Simulation summary

## BST50 (BaSrTi2O6) [R3m]
DFT-PBE results
unit-cell edge length a: 5.664 angstrom
cell length c: 13.96 angstrom
volumetric mass density: 5.349 g cm⁻³
mean nearest-neighbor separation: 2.055 angstrom
shortest Ti–X distance (X in the first shell): 1.883 angstrom
first-shell Ti bond distance (max.): 1.885 angstrom

## hexagonal close-packed nickel, biaxial ε∥ = +3%, (0001) plane
DFT-PBEsol results
unit-cell edge length a: 2.520 angstrom
cell length c: 3.922 angstrom
volumetric mass density: 9.036 g cm⁻³
mean nearest-neighbor separation: 2.442 angstrom
shortest Ni–X distance (X in the first shell): 2.442 angstrom
first-shell Ni bond distance (max.): 2.520 angstrom
expt.: unstrained Ni (cubic, Fm-3m): density 8.9 g/cm³ (293 K); unstrained Ni (α, hcp, P63/mmc): a = 2.495, c = 4.088 Å (298 K)

## SnTiBa2O6 [P4/mmm]
DFT-PBEsol results
unit-cell edge length a: 4.067 angstrom
cell length c: 8.097 angstrom
volumetric mass density: 6.659 g cm⁻³
mean nearest-neighbor separation: 2.166 angstrom

## Mo2WSi6 [C222]
DFT-PBEsol results
unit-cell edge length a: 4.583 angstrom
length of lattice vector b: 7.931 angstrom
cell length c: 6.585 angstrom
volumetric mass density: 7.551 g cm⁻³
mean nearest-neighbor separation: 2.555 angstrom
shortest Mo–X distance (X in the first shell): 2.563 angstrom

## chalcopyrite magnesium silicon phosphide, uniaxial strain ε = -1.6% along [001]
DFT-PBEsol results
unit-cell edge length a: 5.768 angstrom
cell length c: 9.915 angstrom
volumetric mass density: 2.302 g cm⁻³
mean nearest-neighbor separation: 2.320 angstrom
shortest P–X distance (X in the first shell): 2.246 angstrom
first-shell P bond distance (max.): 2.246 angstrom
expt.: unstrained MgSiP2 (chalcopyrite, I-42d): a = 5.72, c = 10.12 Å (298 K), density 2.296 g/cm³ (X-ray)

## Al3Cu2Ni [P-3m1]
DFT-PBE results
unit-cell edge length a: 4.172 angstrom
cell length c: 5.116 angstrom
volumetric mass density: 5.744 g cm⁻³
mean nearest-neighbor separation: 2.532 angstrom

## NiCoGeSi [Pmc21], uniaxial strain ε = -1.5% along [010]
DFT-PBEsol results
unit-cell edge length a: 3.271 angstrom
length of lattice vector b: 5.734 angstrom
cell length c: 5.208 angstrom
volumetric mass density: 7.423 g cm⁻³
mean nearest-neighbor separation: 2.280 angstrom
shortest Ni–X distance (X in the first shell): 2.266 angstrom

## FePt [R-3m], biaxial ε∥ = -2%, (0001) plane
DFT-PBEsol results
remark: not the ground state
unit-cell edge length a: 2.631 angstrom
cell length c: 26.01 angstrom
volumetric mass density: 16.04 g cm⁻³
mean nearest-neighbor separation: 2.548 angstrom
shortest Pt–X distance (X in the first shell): 2.607 angstrom
first-shell Pt bond distance (max.): 2.891 angstrom
expt.: unstrained FePt (tetraferroplatinum, P4/mmm): density 15.07 g/cm³

## CuNaH2O2 [C2]
DFT-PBEsol results
unit-cell edge length a: 6.810 angstrom
length of lattice vector b: 5.728 angstrom
cell length c: 3.456 angstrom
volumetric mass density: 3.085 g cm⁻³
mean nearest-neighbor separation: 1.351 angstrom
angle β between the conventional lattice vectors a and c: 105.7 °

## Sn4S2TeSe [Pm], biaxial ε∥ = +1.2%, (001) plane
rVV10 results
unit-cell edge length a: 4.755 angstrom
length of lattice vector b: 4.275 angstrom
cell length c: 11.62 angstrom
volumetric mass density: 5.240 g cm⁻³
mean nearest-neighbor separation: 2.749 angstrom
shortest S–X distance (X in the first shell): 2.672 angstrom

## HfZrNi2Si4 [Pm]
DFT-PBEsol results
unit-cell edge length a: 5.149 angstrom
length of lattice vector b: 3.844 angstrom
cell length c: 5.625 angstrom
volumetric mass density: 7.450 g cm⁻³
mean nearest-neighbor separation: 2.440 angstrom
angle β between the conventional lattice vectors a and c: 90.05 °

## InGaAs2 [P3m1], at 6 GPa
DFT-PBE results
unit-cell edge length a: 4.076 angstrom
cell length c: 6.767 angstrom
volumetric mass density: 5.702 g cm⁻³
mean nearest-neighbor separation: 2.468 angstrom
mean bond length between the As site and its 4 nearest neighbours: 2.512 angstrom

## NaSbBr2Cl2 [Pm]
PBE+D3(BJ) results
unit-cell edge length a: 6.556 angstrom
length of lattice vector b: 4.060 angstrom
cell length c: 7.157 angstrom
volumetric mass density: 3.514 g cm⁻³
mean nearest-neighbor separation: 2.729 angstrom
angle β between the conventional lattice vectors a and c: 111.4 °

## Ge2SeTe [R-3m]
DFT-PBEsol results
unit-cell edge length a: 4.059 angstrom
cell length c: 19.81 angstrom
volumetric mass density: 6.202 g cm⁻³
mean nearest-neighbor separation: 2.836 angstrom

## AlSc2YN4 [Cm], biaxial ε∥ = -0.75%, (100) plane
DFT-r2SCAN results
unit-cell edge length a: 10.55 angstrom
length of lattice vector b: 3.140 angstrom
cell length c: 5.609 angstrom
volumetric mass density: 4.731 g cm⁻³
mean nearest-neighbor separation: 2.138 angstrom
shortest Al–X distance (X in the first shell): 2.029 angstrom

## VTiO4 [Cmmm], biaxial ε∥ = +3%, (001) plane
DFT-PBE results
unit-cell edge length a: 6.714 angstrom
length of lattice vector b: 6.775 angstrom
cell length c: 2.862 angstrom
volumetric mass density: 4.153 g cm⁻³
mean nearest-neighbor separation: 1.933 angstrom
shortest O–X distance (X in the first shell): 1.924 angstrom